Simulation summary

* CaY2Cu2Al7 (C2/m), neutral C interstitial, 36-atom cell: DFT (PBEsol) D(E) averaged from about 0.4 eV below to about 0.4 eV above E_F 0.362 states/eV per atom
* Ba2Mg2Ga (P-1): r2SCAN-L D(E) averaged from about 0.4 eV below to about 0.4 eV above E_F 0.688 states/eV per atom